According to r²SCAN+rVV10//rev-vdW-DF2, the reaction of adsorbed WCl5 with adsorbed H to form adsorbed WCl4 and adsorbed HCl on the Si-terminated (112) surface of WSi2 in the tetragonal structure (remark: the same calculation in rev-vdW-DF2 missed its lab check; close to its periodic image, so may depend on the cell's size; only an estimate, as no saddle converged; a reactant or product has no intact minimum) has an E_a relative to separately adsorbed reactants of 2.51 eV.
At the PBEsol (partly with r²SCAN force constants) + T-matrix and Boltzmann transport level, V_O in GaInZnO4 (R3m, No. 160) (ordered structure, O site coordinated by 3 Ga and 1 Zn, +2 charge state, electron-phonon scattering neglected, directionally averaged) (remark: the same calculation in r2SCAN missed its lab check on dopants that give free carriers; the defect's scattering is probably a little low; the change in the bonds probably reaches beyond the atoms calculated; the real, disordered material conducts heat much less well; a lower structure may have been missed; this charge state may not be the stable one) shows a lattice contribution to the thermal conductivity at 300 K with 1 × 10¹⁷ defects per cm³ of 23.2 W/(m K), a lattice thermal conductivity κ_L (300 K, 1e18 defects/cm³) of 23.1 W/(m K), a phononic thermal conductivity at 300 K with 1 × 10¹⁹ defects per cubic centimetre of 22.5 W/(m K), a 300 K lattice thermal conductivity at a defect density of 1E20 cm-3 of 18.6 W/(m K) and a lattice thermal conductivity κ_L (300 K, 1e21 defects/cm³) of 10.3 W/(m K).